Simulation summary

crystal & space group & case & method & substitution energy [eV] \\
\hline
AlGaInP$_{3}$ & P3m1, trigonal & Zn substituting for Al, 1 in 4 & DFT (r2SCAN) & 1.47 \\